Relaxed structures from a DFT study of Si on Al's site at the Sb core of the 30° Shockley partial in AlSb (F-43m)

They can include metastable forms and reference structures, such as a clean host or a free molecule. Learned potentials proposed many of the starting structures, and made any amorphous part.

The defect in the dipole's cell (Al287Sb288Si, net moment 1 μB), relaxed in r2SCAN:
576
Lattice="23.3494 -21.4254 1.0394 22.1577 21.4254 -0.9375 0 0 17.4789" pbc="T T T"
Sb 13.614 10.244 -0.4
Al 16.154 11.129 -0.262
Al 31.3 11.155 -0.327
Sb 18.718 6.664 -0.21
Sb 26.314 6.674 -0.177
Al 21.255 7.554 -0.175
Al 28.83 7.562 -0.237
Sb 21.228 10.23 -0.189
Sb 28.796 10.234 -0.239
Al 23.756 11.123 -0.183
Sb 16.184 13.81 -0.233
Al 18.724 14.697 -0.154
Al 26.282 14.698 -0.176
Sb 23.877 3.11 -0.091
Al 18.826 3.989 -0.133
Al 26.393 4.002 -0.118
Sb 23.762 13.8 -0.143
Sb 18.793 17.373 -0.061
Sb 26.32 17.374 -0.091
Si 16.5 0.434 0.043
Al 24.016 0.44 0.038
Al 21.332 18.282 -0.034
Sb 14.065 -0.446 0.077
Al 14.128 -3.16 0.284
Al 29.271 -3.117 0.253
Sb 31.911 -7.561 0.421
Sb 34.464 -3.911 0.416
Al 11.688 -6.817 0.503
Al 34.444 -6.616 0.523
Sb 11.683 -4.181 0.507
Sb 9.145 -7.614 0.647
Al 6.671 -3.127 0.785
Al 37.026 -3.067 0.911
Sb 6.772 -0.441 0.967
Al 4.303 0.471 1.044
Sb 44.895 -0.463 1.17
Al 42.397 0.446 1.234
Sb 4.614 3.138 1.323
Sb 37.192 -0.408 1.368
Al 7.181 4.004 1.4
Sb 7.239 6.687 1.496
Al 37.579 4.076 1.617
Sb 37.62 6.738 1.656
Al 9.788 7.546 1.696
Sb 12.419 3.068 1.825
Sb 35.071 3.257 1.81
Al 32.588 7.622 1.805
Sb 32.568 10.282 1.832
Al 12.343 11.168 1.76
Sb 14.917 6.657 1.856
Sb 30.095 6.68 1.939
Sb 17.43 10.24 1.935
Al 14.942 3.974 1.976
Al 30.162 4.004 2.005
Sb 22.529 6.676 2.018
Al 17.446 7.563 1.962
Al 25.052 7.562 2.008
Sb 25.016 10.233 1.998
Al 19.964 11.128 1.993
Al 27.535 11.12 1.954
Sb 19.981 13.805 2.032
Sb 27.526 13.79 1.992
Sb 32.739 -0.454 2.119
Sb 20.088 3.125 2.08
Sb 27.655 3.109 2.07
Al 22.614 4.007 2.084
Al 22.51 14.699 2.051
Sb 22.565 17.375 2.144
Al 25.091 18.286 2.118
Sb 10.391 -0.653 2.177
Sb 25.304 -0.459 2.219
Sb 17.703 -0.422 2.237
Al 27.816 0.437 2.181
Al 20.242 0.464 2.212
Al 12.76 0.442 2.275
Sb 20.4 -18.299 2.396
Al 22.92 -17.392 2.36
Sb 22.991 -14.715 2.442
Al 22.991 -6.691 2.447
Sb 22.931 -4.016 2.374
Al 17.852 -3.133 2.373
Al 25.453 -3.129 2.379
Al 17.972 -13.807 2.505
Al 25.519 -13.824 2.453
Sb 17.976 -11.136 2.531
Sb 25.546 -11.146 2.482
Al 20.492 -10.25 2.484
Al 28.078 -10.261 2.53
Sb 20.471 -7.575 2.465
Sb 28.072 -7.582 2.5
Al 15.414 -6.707 2.543
Sb 15.358 -4.027 2.486
Sb 30.564 -4.011 2.479
Al 33.091 -3.078 2.532
Al 30.605 -6.688 2.58
Al 35.054 0.718 2.618
Sb 33.165 -11.181 2.687
Al 12.936 -10.286 2.67
Sb 12.918 -7.624 2.703
Sb 35.716 -7.559 2.74
Al 10.399 -3.237 2.667
Al 7.878 -6.744 2.849
Sb 7.893 -4.085 2.923
Al 38.266 -6.702 2.981
Sb 38.325 -4.024 3.071
Al 8.178 0.443 3.125
Al 40.888 -3.145 3.171
Sb 3.089 -0.456 3.231
Al 0.595 0.456 3.297
Sb 41.149 -0.476 3.4
Al 38.653 0.397 3.505
Sb 8.483 3.09 3.585
Sb 38.802 3.098 3.751
Al 11.056 3.912 3.943
Sb 11.071 6.615 3.913
Al 36.367 7.609 3.859
Al 33.869 4.179 4.005
Sb 33.829 6.818 3.996
Al 13.608 7.539 4.022
Sb 13.614 10.237 3.966
Al 31.31 11.139 4.039
Al 28.835 7.568 4.129
Sb 28.798 10.239 4.128
Al 16.151 11.134 4.109
Sb 16.174 13.817 4.14
Sb 16.258 3.119 4.189
Sb 31.426 3.106 4.176
Al 18.793 4.009 4.243
Al 26.391 3.999 4.249
Sb 18.726 6.68 4.162
Sb 26.32 6.673 4.189
Al 21.258 7.564 4.197
Sb 21.232 10.238 4.18
Al 23.759 11.128 4.187
Sb 23.767 13.804 4.225
Al 18.715 14.698 4.22
Al 26.289 14.699 4.193
Al 31.521 0.41 4.329
Sb 23.878 3.11 4.277
Sb 18.774 17.375 4.32
Sb 26.337 17.377 4.277
Al 21.311 18.282 4.341
Sb 21.513 -0.452 4.4
Sb 29.02 -0.461 4.41
Al 24.027 0.44 4.385
Al 16.388 0.461 4.445
Sb 24.165 -18.289 4.54
Al 21.655 -3.124 4.543
Sb 13.89 -0.473 4.547
Al 19.145 -17.402 4.598
Al 26.703 -17.387 4.553
Sb 26.78 -14.709 4.641
Al 21.731 -13.824 4.635
Sb 24.258 -7.58 4.642
Al 19.201 -6.682 4.642
Sb 19.139 -3.999 4.566
Sb 26.73 -4.023 4.587
Al 29.256 -3.123 4.629
Sb 19.214 -14.721 4.673
Al 29.32 -13.825 4.71
Sb 21.75 -11.145 4.666
Sb 29.358 -11.141 4.729
Al 16.718 -10.255 4.726
Al 24.274 -10.256 4.663
Sb 16.695 -7.583 4.712
Al 26.787 -6.697 4.67
Al 14.089 -3.145 4.674
Sb 14.213 -11.16 4.823
Al 31.898 -10.253 4.847
Sb 31.915 -7.557 4.79
Sb 34.483 -3.909 4.78
Al 11.637 -6.715 4.887
Al 34.451 -6.614 4.889
Sb 11.597 -4.033 4.903
Sb 9.133 -7.621 5.016
Al 6.703 -3.152 5.149
Al 35.112 0.717 5.234
Al 37.066 -3.1 5.26
Sb 6.908 -0.47 5.303
Al 4.403 0.457 5.402
Sb 44.824 -0.461 5.561
Al 42.325 0.448 5.639
Sb 37.426 -0.474 5.716
Sb 4.628 3.131 5.688
Al 7.185 4.01 5.756
Sb 7.243 6.691 5.86
Al 37.606 4.078 5.955
Sb 37.63 6.739 6.022
Sb 35.115 3.234 6.134
Al 9.791 7.55 6.061
Al 12.344 11.169 6.126
Sb 12.39 3.044 6.208
Sb 14.897 6.662 6.242
Al 32.581 7.627 6.209
Sb 32.566 10.284 6.217
Al 14.931 3.98 6.337
Al 30.15 4.007 6.342
Sb 30.088 6.682 6.309
Al 17.436 7.56 6.331
Sb 17.427 10.238 6.303
Al 27.533 11.112 6.325
Sb 20.086 3.118 6.437
Sb 27.645 3.108 6.44
Sb 22.532 6.675 6.386
Al 25.054 7.559 6.374
Sb 25.014 10.23 6.367
Al 19.962 11.125 6.362
Sb 19.982 13.801 6.398
Sb 27.518 13.781 6.366
Al 22.51 14.697 6.417
Sb 32.957 -0.394 6.473
Al 22.607 4.004 6.451
Sb 22.565 17.373 6.505
Al 25.088 18.287 6.478
Sb 17.771 -0.456 6.577
Sb 25.262 -0.461 6.601
Al 27.765 0.435 6.577
Al 20.264 0.452 6.575
Al 22.907 -17.389 6.734
Sb 22.92 -4.014 6.745
Sb 20.383 -18.297 6.771
Sb 22.985 -14.711 6.814
Al 25.513 -13.815 6.825
Sb 20.464 -7.567 6.833
Al 22.986 -6.689 6.818
Sb 15.382 -4.044 6.832
Sb 30.588 -3.988 6.844
Al 17.875 -3.128 6.753
Al 25.442 -3.13 6.75
Al 12.645 0.419 6.774
Al 17.978 -13.805 6.871
Sb 17.979 -11.134 6.903
Sb 25.546 -11.137 6.853
Al 28.08 -10.251 6.903
Al 20.492 -10.243 6.853
Sb 28.08 -7.571 6.87
Al 15.426 -6.717 6.902
Al 30.616 -6.671 6.948
Al 33.122 -3.044 6.889
Al 12.939 -10.305 7.014
Sb 12.931 -7.648 7.012
Sb 33.166 -11.179 7.056
Sb 35.713 -7.558 7.111
Al 7.872 -6.766 7.224
Al 10.376 -3.283 7.186
Sb 7.865 -4.107 7.319
Al 38.259 -6.698 7.362
Sb 38.306 -4.017 7.468
Al 40.866 -3.135 7.554
Sb 3.098 -0.454 7.554
Al 0.608 0.459 7.63
Al 7.99 0.479 7.581
Sb 10.363 -0.667 7.794
Sb 41.055 -0.458 7.82
Al 38.55 0.473 7.964
Sb 8.455 3.111 7.962
Sb 38.785 3.147 8.136
Al 36.366 7.604 8.227
Al 11.046 3.925 8.316
Al 33.867 4.054 8.349
Sb 11.062 6.625 8.285
Sb 13.611 10.249 8.339
Sb 33.853 6.725 8.355
Al 13.599 7.557 8.397
Al 31.296 11.14 8.412
Sb 16.278 3.112 8.541
Sb 31.39 3.132 8.535
Sb 18.732 6.686 8.528
Al 28.828 7.556 8.503
Sb 28.792 10.227 8.5
Al 16.154 11.131 8.477
Sb 16.183 13.812 8.506
Al 31.6 0.469 8.615
Sb 23.874 3.108 8.647
Al 18.799 4.016 8.599
Al 26.388 4 8.621
Sb 26.312 6.671 8.562
Al 21.262 7.568 8.564
Sb 21.232 10.24 8.55
Al 23.758 11.126 8.556
Sb 23.758 13.801 8.596
Al 18.723 14.698 8.585
Al 26.277 14.692 8.564
Sb 26.301 17.366 8.648
Sb 29.088 -0.451 8.745
Sb 18.789 17.373 8.679
Al 21.327 18.282 8.708
Sb 14.112 -0.494 8.839
Sb 21.498 -0.452 8.791
Al 24.006 0.437 8.776
Al 16.563 0.455 8.774
Sb 24.168 -18.288 8.903
Al 26.705 -17.386 8.914
Sb 19.136 -4.013 8.949
Al 21.648 -3.123 8.919
Al 19.144 -17.394 8.976
Sb 19.212 -14.715 9.046
Sb 26.781 -14.709 9.005
Al 21.728 -13.816 9.007
Sb 21.75 -11.136 9.036
Al 24.275 -10.251 9.035
Sb 24.26 -7.573 9.011
Al 19.195 -6.689 9.021
Al 26.79 -6.689 9.038
Sb 26.735 -4.013 8.954
Al 14.135 -3.175 9.026
Al 29.266 -3.117 8.992
Al 29.323 -13.831 9.078
Sb 29.358 -11.146 9.098
Al 16.709 -10.261 9.097
Sb 16.685 -7.589 9.085
Sb 14.197 -11.154 9.196
Al 31.897 -10.253 9.215
Sb 31.911 -7.559 9.16
Al 11.686 -6.871 9.238
Sb 11.708 -4.241 9.243
Sb 34.465 -3.912 9.155
Al 34.445 -6.617 9.263
Sb 9.137 -7.632 9.386
Al 6.648 -3.149 9.52
Al 37.026 -3.067 9.651
Sb 6.7 -0.457 9.703
Al 4.248 0.483 9.796
Sb 44.883 -0.462 9.915
Al 42.388 0.447 9.977
Sb 37.194 -0.407 10.108
Sb 4.605 3.143 10.064
Al 7.175 4.009 10.143
Sb 7.235 6.691 10.238
Al 37.579 4.076 10.358
Sb 37.621 6.738 10.398
Al 9.785 7.553 10.435
Sb 35.071 3.257 10.55
Al 32.587 7.618 10.545
Al 12.344 11.168 10.502
Sb 12.436 3.074 10.552
Sb 14.912 6.684 10.604
Sb 32.568 10.277 10.573
Sb 10.434 -0.674 10.747
Al 14.959 4.008 10.68
Al 30.16 4.002 10.744
Sb 30.094 6.678 10.68
Al 17.448 7.572 10.697
Al 25.052 7.561 10.747
Sb 17.431 10.248 10.675
Sb 25.016 10.233 10.737
Al 19.966 11.132 10.733
Al 27.535 11.118 10.693
Sb 27.526 13.788 10.73
Sb 20.082 3.118 10.803
Sb 27.653 3.107 10.81
Al 22.604 4.005 10.818
Sb 22.53 6.676 10.756
Sb 19.98 13.808 10.773
Al 22.509 14.7 10.792
Sb 32.738 -0.454 10.857
Al 27.806 0.435 10.923
Sb 22.561 17.375 10.885
Al 25.085 18.284 10.862
Sb 17.752 -0.452 11.021
Sb 25.291 -0.457 10.965
Al 12.817 0.444 10.951
Al 20.249 0.452 10.972
Sb 20.397 -18.297 11.137
Al 22.915 -17.389 11.101
Sb 22.924 -4.011 11.115
Al 17.875 -3.125 11.133
Al 25.448 -3.127 11.121
Sb 22.988 -14.711 11.182
Al 17.972 -13.807 11.246
Al 25.516 -13.821 11.194
Sb 25.544 -11.143 11.222
Al 20.49 -10.242 11.226
Sb 20.465 -7.565 11.209
Sb 28.07 -7.58 11.239
Al 22.988 -6.686 11.189
Sb 15.383 -4.043 11.219
Sb 30.562 -4.01 11.218
Sb 17.977 -11.136 11.273
Al 28.076 -10.258 11.271
Al 15.422 -6.717 11.279
Al 30.604 -6.687 11.32
Al 33.09 -3.078 11.271
Sb 33.164 -11.177 11.427
Al 12.94 -10.303 11.409
Sb 12.929 -7.645 11.438
Al 10.405 -3.287 11.36
Al 35.054 0.717 11.357
Sb 35.717 -7.56 11.482
Al 7.879 -6.751 11.586
Al 38.266 -6.703 11.721
Sb 7.889 -4.089 11.654
Sb 38.324 -4.024 11.812
Al 8.167 0.443 11.779
Al 40.887 -3.145 11.913
Sb 3.069 -0.459 11.983
Al 0.58 0.458 12.044
Sb 41.147 -0.476 12.145
Al 38.651 0.396 12.247
Sb 8.499 3.078 12.31
Sb 38.801 3.098 12.493
Sb 11.072 6.623 12.648
Al 36.367 7.61 12.603
Al 11.069 3.923 12.663
Al 33.869 4.179 12.745
Sb 33.829 6.818 12.737
Sb 13.615 10.24 12.715
Al 13.61 7.542 12.771
Al 31.31 11.142 12.778
Sb 16.267 3.122 12.904
Sb 31.426 3.106 12.916
Sb 18.73 6.683 12.897
Sb 26.32 6.673 12.93
Al 21.261 7.567 12.933
Al 28.835 7.57 12.869
Sb 21.235 10.24 12.919
Sb 28.799 10.241 12.868
Al 16.152 11.135 12.85
Al 23.761 11.13 12.926
Sb 16.175 13.818 12.882
Al 26.294 14.701 12.933
Sb 23.876 3.11 13.012
Al 18.798 4.012 12.964
Al 26.389 4 12.988
Sb 23.771 13.806 12.964
Al 18.716 14.699 12.962
Sb 26.346 17.379 13.013
Sb 29.019 -0.461 13.149
Al 24.025 0.44 13.143
Al 31.52 0.41 13.068
Sb 18.775 17.375 13.062
Al 21.312 18.281 13.084
Sb 13.93 -0.479 13.221
Sb 21.51 -0.451 13.167
Al 16.416 0.465 13.156
Sb 24.162 -18.288 13.279
Al 19.144 -17.401 13.339
Al 26.7 -17.386 13.297
Sb 19.14 -3.996 13.33
Sb 26.729 -4.022 13.327
Al 21.657 -3.123 13.293
Sb 19.213 -14.721 13.414
Sb 26.778 -14.708 13.382
Al 21.729 -13.823 13.376
Sb 21.749 -11.143 13.405
Al 24.273 -10.256 13.404
Sb 24.257 -7.579 13.381
Al 19.2 -6.679 13.398
Al 26.787 -6.697 13.41
Al 14.098 -3.152 13.384
Al 29.256 -3.123 13.369
Al 29.319 -13.826 13.453
Sb 29.357 -11.142 13.469
Al 16.719 -10.256 13.468
Sb 16.695 -7.585 13.455
Sb 31.915 -7.557 13.529
Sb 34.482 -3.909 13.52
Sb 14.213 -11.159 13.57
Al 31.898 -10.252 13.588
Al 11.641 -6.718 13.604
Al 34.451 -6.615 13.63
Sb 11.606 -4.036 13.608
Sb 9.135 -7.616 13.755
Al 6.713 -3.147 13.887
Al 37.066 -3.101 14
Sb 6.956 -0.466 14.009
Al 35.112 0.717 13.972
Al 4.435 0.453 14.121
Sb 44.822 -0.462 14.31
Al 42.324 0.447 14.384
Sb 4.637 3.127 14.422
Sb 37.425 -0.475 14.458
Al 7.199 3.995 14.495
Sb 7.247 6.68 14.595
Al 37.605 4.079 14.696
Sb 37.629 6.74 14.765
Al 9.792 7.547 14.801
Sb 12.399 3.071 14.928
Sb 35.115 3.233 14.873
Al 32.581 7.632 14.949
Al 12.343 11.17 14.87
Al 14.937 3.96 15.049
Sb 14.912 6.649 14.992
Sb 30.089 6.685 15.048
Sb 17.43 10.236 15.044
Sb 32.566 10.29 14.957
Al 30.151 4.01 15.081
Sb 22.531 6.676 15.125
Al 17.443 7.559 15.067
Al 25.054 7.561 15.114
Sb 25.017 10.233 15.106
Al 19.965 11.125 15.102
Al 27.536 11.119 15.065
Sb 19.985 13.801 15.139
Sb 27.527 13.789 15.106
Sb 32.958 -0.394 15.211
Sb 20.09 3.124 15.167
Sb 27.646 3.109 15.179
Al 22.616 4.006 15.189
Al 22.514 14.699 15.157
Sb 22.575 17.375 15.244
Al 25.101 18.288 15.218
Sb 25.272 -0.462 15.347
Al 27.773 0.437 15.32
Al 20.26 0.465 15.343
Sb 17.727 -0.437 15.379
Al 12.649 0.442 15.375
Sb 20.384 -18.298 15.511
Al 22.908 -17.39 15.475
Sb 22.926 -4.018 15.488
Al 17.858 -3.141 15.517
Al 25.447 -3.131 15.493
Sb 22.986 -14.713 15.553
Al 17.978 -13.804 15.613
Al 25.513 -13.817 15.566
Sb 17.977 -11.133 15.646
Sb 25.546 -11.138 15.592
Al 28.081 -10.252 15.643
Al 20.492 -10.248 15.595
Sb 20.467 -7.573 15.578
Sb 28.081 -7.572 15.609
Al 15.419 -6.716 15.64
Al 22.988 -6.692 15.561
Sb 15.364 -4.039 15.568
Sb 30.589 -3.989 15.583
Al 33.122 -3.043 15.629
Al 30.617 -6.672 15.688
Sb 33.166 -11.182 15.795
Al 12.935 -10.288 15.755
Sb 12.919 -7.627 15.754
Sb 35.712 -7.557 15.853
Al 10.394 -3.236 15.877
Al 7.879 -6.745 15.964
Al 38.259 -6.698 16.102
Sb 7.886 -4.087 16.056
Sb 38.306 -4.017 16.209
Al 40.867 -3.135 16.295
Sb 3.132 -0.453 16.284
Al 8.087 0.456 16.296
Sb 10.466 -0.648 16.361
Al 0.633 0.457 16.366
Sb 41.054 -0.459 16.563
Al 38.55 0.472 16.705
Sb 8.47 3.1 16.699
Sb 38.785 3.146 16.876
Sb 11.066 6.62 17.024
Al 36.363 7.612 16.967
Al 11.051 3.918 17.052
Al 33.868 4.056 17.088
Sb 33.853 6.728 17.094
Al 13.601 7.549 17.137
Sb 16.287 3.055 17.302
Sb 31.391 3.134 17.274
Al 31.606 0.471 17.355
Sb 21.505 -0.456 17.534
Sb 29.096 -0.451 17.484
Sb 24.176 -18.29 17.64
Al 19.145 -17.395 17.717
Al 26.715 -17.391 17.653
Sb 26.785 -14.713 17.743
Al 21.73 -13.821 17.747
Sb 19.139 -4.021 17.693
Sb 26.742 -4.015 17.694
Al 21.653 -3.13 17.66
Sb 19.212 -14.716 17.786
Al 29.327 -13.837 17.814
Sb 29.359 -11.15 17.836
Sb 21.753 -11.142 17.775
Al 16.706 -10.257 17.838
Al 24.277 -10.254 17.774
Sb 16.678 -7.582 17.828
Sb 24.265 -7.577 17.75
Al 19.193 -6.7 17.762
Al 26.794 -6.691 17.778
Sb 14.192 -11.143 17.936
Al 31.898 -10.256 17.955
